Computed values

With r²SCAN, we obtain for trigonal BaO6RuSb [P312, No. 149] an electron band mass of 2.80 m_0.

Calculations on orthorhombic HfMo [Imma, No. 74] with r²SCAN yield a mean ε2 over 800–2500 nm (interband only, no Drude term) of 39.

Calculations on tetragonal Au4MgY2Zn3 [P-4m2, No. 115] with r²SCAN yield an Y 4d contribution to N(E_F) in states per eV per Y atom of 1.01, an Au 5d contribution to N(E_F) in states per eV per Au atom of 0.075 and a Zn 3d contribution to N(E_F) in states per eV per Zn atom of 0.008.

With r²SCAN, we obtain for monoclinic Ni7Pt5 [C2/m, No. 12] an E_f of -0.07 eV/atom.

Calculations on orthorhombic Mo5Nb7 [Cmmm, No. 65] with r²SCAN yield a plasma frequency of 7.23 eV, a Fermi-surface rms average of v_F of 7.04 ×10⁵ m/s, a ρλ of 7.06 ×10⁻¹⁶ Ω m², a lowest plasma frequency ω_p of 6.31 eV, a maximum plasma energy ħω_p of 7.78 eV and a ρ × λ (best axis) of 6.10 ×10⁻¹⁶ Ω m².

Calculations on monoclinic RuTa5 [C2/m, No. 12] with r²SCAN yield a modulus of rigidity of 88.5 GPa, an elastic modulus of 235 GPa, a Poisson's ratio ν of 0.33, a crystallographic density D_x of 16.2 g/cm3, a K of 225 GPa and a universal elastic anisotropy index of 0.05.

Calculations on BaPtSb [P-6m2] with r2SCAN+rVV10 yield an unsigned quadrupole coupling constant (QCC) of Sb of 184 MHz and a frequency of the uppermost Sb NQR line of 55.3 MHz.

With r2SCAN+U, we obtain for rhombohedral CaMg2NpO6 [R3, No. 146] an E_f of -3.07 eV/atom.

Calculations on monoclinic Fr2Np2O7 [C2/m, No. 12] with r2SCAN+U yield a 6d orbital population per Np atom (occupied states) of 1.7, a centroid of the occupied Np 6d PDOS (E_VBM = 0) of -3.25 eV, a 5f orbital population per Np atom (occupied states) of 3.6, a centroid of the occupied Np 5f PDOS (E_VBM = 0) of -1.54 eV, a 2p orbital population per O atom (occupied states) of 4.5 and a centroid of the occupied O 2p PDOS (E_VBM = 0) of -2.34 eV.

With r²SCAN, we obtain for orthorhombic BaCuSi3Sr [Fmmm, No. 69] an unscreened intraband plasma energy of 1.64 eV, a minimum Drude plasma frequency over polarization directions of 1.21 eV, a position of the lowest plasmon resonance of 12.02 eV, a solar absorptivity of the opaque material of 60 %, a visible light transmittance of a 10 nm film of 33 % and a hyperbolic window width of 0.00 eV.

With r²SCAN, we obtain for orthorhombic Ag4Ge4Y3 [Immm, No. 71] an unscreened intraband plasma energy of 2.98 eV, a minimum Drude plasma frequency over polarization directions of 2.18 eV, a position of the lowest plasmon resonance of 14.34 eV, a solar absorptivity of the opaque material of 51 %, a visible light transmittance of a 10 nm film of 24 % and a hyperbolic window width of 0.00 eV.

With r²SCAN, we obtain for rhombohedral Ag2Ca2Ge2Sr [R-3m, No. 166] a 4d orbital population per Ag atom (occupied states) of 9.8, an occupied Ag 4d band center relative to the Fermi level of -5.08 eV, a 4s orbital population per Ge atom (occupied states) of 1.7, an occupied Ge 4s band center relative to the Fermi level of -8.34 eV, a 4p orbital population per Ge atom (occupied states) of 4.1 and an occupied Ge 4p band center relative to the Fermi level of -1.85 eV.